Computed values

P vacancy near the interface between Al$_{2}$O$_{3}$ and In-terminated InP(001), 1.9 Å into the InP from interface 2, the lower cation-terminated (001) face of InP against Al2O3, at a site bonded to 4 In by r2SCAN meta-GGA (remark: one site in one model; one charge is only metastable; includes a wider rearrangement of the stack; the same calculation in HSE06 missed its lab check) => transition level above valence band of InP (0/-1) 1.69 eV, transition level above valence band of InP (0/-3) 1.53 eV